Al2Ga2Se5Te (space group No. 1) / DFT (PBEsol) / atomic volume: 25.9 Å³ per atom
ZrTaGa4Al6 (space group I-42m) / PET-OMat-S (machine-learned potential) / E_f: -0.20 eV atom⁻¹